Simulation summary

| Compound | Symmetry | System | Functional | Remark | Result |
|---|---|---|---|---|---|
| CaZn7O8 | P3m1 | - | DFT-r2SCAN | - | single-axis rms displacement u_rms (Ca, 298 K) 0.111 Å; single-axis rms displacement u_rms (Zn, 298 K) 0.091 Å; single-axis rms displacement u_rms (O, 298 K) 0.092 Å |
| potassium beryllium oxide K4Be3O5 | #15 | - | DFT-r2SCAN | - | volume per atom 15 Å3/atom |
| VPd3 intermetallic | #221 | - | DFT-PBEsol | - | ħω_p for each spin channel 2.9 eV; single-spin density of states at the Fermi energy 0.69 per eV per atom; spin-resolved e–ph coupling parameter, either spin 0.48; transport EPC parameter in each spin channel 0.61 |
| barium phosphide BaP | #189 | - | r2SCAN+rVV10 and r2SCAN | - | Fröhlich coupling constant α for electrons 1.01; electron polaron stabilization energy 27 meV; m*_pol (electron) 0.48 m_0; mean polar LO phonon energy 26 meV |
| titanium niobium carbide Ti4NbC4 | #87 | - | DFT-r2SCAN | - | unscreened plasma frequency 3.7 eV; Fermi-surface rms of the electron group velocity 0.37 ×10⁶ m/s; electron–phonon coupling-weighted log-average phonon energy ħω_log 34 meV; coupling-weighted RMS phonon energy 48 meV; product λ⟨ω²⟩ of electron-phonon coupling strength and mean-square phonon energy 1100 meV²; λ-weighted median phonon energy 36 meV |
| BiRhS | P213 | holes | r2SCAN+SOC | The undoped crystal's own electrons and holes change the coefficient by 10 μV/K or more up to 10¹⁹ per cm³ at 600 K and up to 10²⁰ at 900 K, and the second set's often at heavier doping and lower temperature too. Those values hang on the gap, and on giving electrons and holes the same relaxation time. r2SCAN usually makes a gap too narrow. HSE06 gives these bands a gap of 0.74 eV | Seebeck coefficient S at T = 300 K and doping concentration 1e+18 cm⁻³ 538 μV K⁻¹; Seebeck coefficient S at T = 300 K and doping concentration 1e+19 cm⁻³ 342 μV K⁻¹; Seebeck coefficient S at T = 300 K and doping concentration 1e+20 cm⁻³ 161 μV K⁻¹; Seebeck coefficient S at T = 300 K and doping concentration 1e+21 cm⁻³ 49 μV K⁻¹ |
| gallium chromium molybdenum oxide GaCrMoO6 | #102 | calculated at 300 K | r2SCAN+U | - | lattice contribution to the thermal conductivity 8.7 W/(m K); isotope-pure lattice thermal conductivity (LTC) 8.8 W/(m K); lattice thermal conductivity at a grain size of 100 nm 5.8 W/(m K); thermal diffusivity of the lattice 2.9 mm²/s; CV per unit volume 2.94 MJ/(m³ K); heat-capacity-weighted phonon–phonon linewidth in per cent of frequency 2.3 |
| Ca2ZrSi4O12 | #11 | - | DFT-r2SCAN | - | NN Si–O separation 1.58 Å; NN Zr–O separation 2.06 Å; NN Ca–O separation 2.32 Å |
| Pr2Fe2O3Se2 | I4/mmm | - | DFT-r2SCAN | without LO-TO splitting | highest optical phonon frequency at Γ 481 cm-1 |
| Ba4Zr3TiO12 | I4mm | electrons | r2SCAN+SOC | - | Seebeck coefficient S at T = 300 K and doping concentration 1e+18 cm⁻³ -557 μV K⁻¹; Seebeck coefficient S at T = 300 K and doping concentration 1e+19 cm⁻³ -363 μV K⁻¹; Seebeck coefficient S at T = 300 K and doping concentration 1e+20 cm⁻³ -194 μV K⁻¹; Seebeck coefficient S at T = 300 K and doping concentration 1e+21 cm⁻³ -74 μV K⁻¹ |
| Mg2Sn2As3P | #5 | calculated at 600 K | r2SCAN+rVV10 | - | median heat-carrier MFP 94 nm; median speed of heat-carrying phonons 2.4 km s⁻¹; median phonon lifetime (heat-carrying modes) 38 ps |
| Ba2Ni(BO3)2 | #12 | calculated at 600 K | r2SCAN+U | - | lattice thermal conductivity along the a axis 1.8 W/(m K); lattice thermal conductivity along the b axis 1.7 W/(m K); lattice thermal conductivity along [001] 1.2 W/(m K) |
| yttrium indium selenide YInSe3 | #160 | - | r2SCAN+rVV10 | - | gravimetric heat capacity at constant volume (298 K) 0.271 J/(g K) |
| smirnite (Bi2O2(TeO3)) | - | - | r2SCAN+rVV10 | - | single-axis rms displacement u_rms (Bi, 298 K) 0.093 Å; single-axis rms displacement u_rms (Te, 298 K) 0.091 Å; single-axis rms displacement u_rms (O, 298 K) 0.132 Å |
| K2Pt(CN)6 | #162 | - | DFT-r2SCAN | - | band center of the strongest IR absorption 2245 cm-1; integrated intensity of the strongest infrared absorption band 211 km/mol; total infrared intensity 1057 km/mol; highest LO frequency of the IR-active modes 2247 cm-1 |
| TlNbOBr4 | #5 | calculated at 300 K | r2SCAN+rVV10 | - | cubic anharmonic force as a percentage of the harmonic force at classical thermal displacements 19; percentage contribution of four-phonon processes to the scattering of heat-carrying phonons 24; percentage of lattice thermal conductivity from wave-like tunnelling 9 |